| Compound | Method | Result |
|---|---|---|
| a-Ti$_{0.50}$Si$_{0.50}$/Si interface model 14 with Se_Si in plane 3 (site 4, 4 Si in the first shell) | PET-MAD (a learned potential, unrelaxed) | ΔE$_{seg}$ (bulk reference) -0.946 eV |
| P-doped a-Ti$_{0.33}$(Si,Ge)0.67/Si$_{0.5}$Ge$_{0.5}$ contact (sample 3, dopant on Ge site 3 in plane 2, with 1 Ge and 3 Si neighbors) | a tunnelling model on r²SCAN (our DFT code, on VASP's structure) | log₁₀(ρ$_{c}$ in Ω·cm²) -9.50 |
| As hopping along O-Si⁴⁺-O at a Si(111)/SiO2 interface, model A (around 8: Si-O-Si 131° and 117°) | HSE06 (VASP, on relaxed structures) | energy of formation relative to the atom in the silicon crystal 3.78 eV; E$_{final}$ − E$_{initial}$ for the jump -0.545 eV |
| Pb hopping along Si⁰-Si³⁺-O at a Si(001)/SiO2 interface, model A (entry 5: Si-Si 2.33 Å, Si-O-Si 131°) at +7.5% strain | PET-MAD (a learned potential) | energy of formation relative to the atom in the silicon crystal 1.34 eV; E$_{final}$ − E$_{initial}$ for the jump 1.60 eV |
| S jump along the Si(0)-Si(+1)-O linkage (entry 50, Si-Si distance 2.33 Å, Si-O-Si angle 149°) in model D of the Si(110)-SiO$_{2}$ interface | PET-MAD (a learned potential) | E$_{final}$ − E$_{initial}$ for the jump -0.0728 eV; E$_{mig}$ 0.738 eV |
| a Σ3 twist (110) grain boundary in Cu, second form, with its roomy atom taken out, in a 2-fold cell | PET-MAD (a learned potential, grain ang: 16, relaxed ang: 12) | ΔE$_{seg}$ per defect -0.211 eV; γ$_{GB}$ 1.05 J m-2; excess volume 0.279 angstrom |
| In in a void on the film side of the a-Ti$_{0.50}$(Si,Ge)0.50/Si$_{0.5}$Ge$_{0.5}$ interface (sample 17, site 3, coordinated by 4 Ti, 3 Ge and 3 Si) | HSE06 (our DFT code, unrelaxed) | ΔE$_{seg}$ (bulk reference) 0.488 eV; n-SBH change 0.023 eV |
| Σ13(510) GB in Mo | LDA (SIESTA, on a learned potential's structure, single-ζ) | GB resistance-area product (RA) 0.5144 fΩ m² |
| BCl insertion into H$_{3}$C-Si(OH)$_{3}$ | CCSD(T) at the basis limit | E(TS) − E(separated reactants) for insertion 88.09 kJ/mol; overall reaction energy -226.38 kJ/mol; singlet-triplet energy difference of the attacking reactant 247.59 kJ/mol |
| O/Fe(1 ML)/Os(0001) | PET-MAD (a learned potential) | adsorption energy of oxygen at a coverage of 1/4 ML -4.81 eV; O adsorption energy (θ = 1/4 → 1/2 ML) -4.48 eV; differential adsorption energy of oxygen on going from 1/2 to 1 monolayer -3.85 eV; O–surface stretching frequency at 1/4 ML 472 1/cm |
| single molecule of F$_{2}$(H$_{3}$C)Si-OSiF$_{3}$ | B3LYP-D4 (PySCF) | silicon–oxygen bond energy 6.287 eV; ΔE$_{rxn}$ (with CF radical) -0.892 eV |
| Σ5(310) grain boundary in Co with B in hole 1 and B in hole 3 and its tight atom taken out | PET-OMATPES (a learned potential) | ΔE$_{seg}$ per defect -1.53 eV; γ$_{GB}$ -0.775 J m-2; excess volume 0.975 angstrom |
| Rh Σ11(113) GB with F substituted at its most open site | PET-MAD (a learned potential) | ΔE$_{seg}$ per defect -1.43 eV; excess volume 0.982 angstrom |
| Σ13(134) GB in molybdenum with a substitutional sulfur solute at the expanded site | LDA (SIESTA, on a learned potential's structure, single-ζ) | GB resistance-area product (RA) 0.9654 fΩ m² |
| O hopping along Ge(for Si³⁺)-CH2(for O)-Si⁴⁺ at a Si(001)/SiO2 interface, model A (across 1: Si-O-Si 118°) at +3.0% strain | PET-MAD (a learned potential) | energy of formation relative to the atom in the silicon crystal 1.78 eV; E$_{mig}$ 0.851 eV |
| oxygen on Pt_ML/Ru(0001) exposed to 10 L O$_{2}$ at 450 K | BEEF-vdW (VASP) | chemisorption energy of the last oxygen atoms added -0.305 eV; average adsorption energy per O atom -0.247 eV |
| oxygen on a monolayer of Al on V(110) at -0.5% strain | PET-MAD (a learned potential) | adsorption energy of oxygen at a coverage of 1/4 ML -4.89 eV; O adsorption energy (θ = 1/4 → 1/2 ML) -4.94 eV; differential adsorption energy of oxygen on going from 1/2 to 1 monolayer -5.60 eV; O–surface stretching frequency at 1/4 ML 407 1/cm |
| O/Pd(111) adsorption system | BEEF-vdW (VASP) | adsorption energy of oxygen at a coverage of 1/4 ML -1.11 eV; O adsorption energy (θ = 1/4 → 1/2 ML) -0.572 eV; work function at 1/4 ML relative to the clean surface 0.62 eV |
| one P atom moving from O to O past Sn (in place of Si⁴⁺) at the interface between (001) silicon and SiO$_{2}$ (model A, Si-O-Si angles of 144° and 132° around site 20) | PET-MAD (a learned potential) | E$_{final}$ − E$_{initial}$ for the jump -0.579 eV; E$_{mig}$ 0.818 eV |
| O$_{2}$ on adsorbate-free Co(0001) | the mean of r²SCAN and BEEF-vdW | ΔE‡(O$_{2}$ dissociation) 0.00 eV; O$_{2}$ dissociative chemisorption energy -4.85 eV; work function prior to adsorption of O$_{2}$ 5.04 eV |
| a Σ19(331) grain boundary in Cu with Si for its roomy atom, in a 2-fold cell | PET-MAD (a learned potential) | ΔE$_{seg}$ per defect -0.0375 eV; γ$_{GB}$ 0.891 J m-2; excess volume 0.691 angstrom |
| a-Ti$_{0.50}$Si$_{0.50}$/Si interface model 11 with As_Si in plane 4 (site 1, 4 Si in the first shell) | a tunnelling model on r²SCAN (VASP, relaxed) | log₁₀(ρ$_{c}$ in Ω·cm²) -9.45 |
| Σ13(510) grain boundary in copper with interstitial carbon at site 2 and sulfur replacing the host atom at the compressed site | PET-MAD (a learned potential) | ΔE$_{seg}$ per defect -0.671 eV; γ$_{GB}$ 0.27 J m-2; excess volume 0.808 angstrom |
| a-Co$_{0.50}$Si$_{0.50}$/Si interface model 2 with P_Si in plane 3 (site 3, 4 Si in the first shell) | r2SCAN | dopant-induced volume change 0.0846 Å³; residual energy E$_{res}$ after removing the dopant 0.00032 eV; magnitude of the irreversible volume change left after dopant removal 0.53 Å³ |